Computed values

Compound  Space group  System  Method  Calculated E_gap [eV]
InPd3Ag3Sb  Imm2  -2.4% (010) biaxial strain  rev-vdW-DF2  0.0